First-principles data

otherwise H-covered 4H-SiC(0001), reaction SiH3* → SiH3(g) (desorption of a radical) at a surface Si atom, a neighbouring Si bears H, 0.98 nm² cell
functional: RPBE//r²SCAN+rVV10
remark: not checked against measurements
desorption energy, ΔE_des: 2.52 eV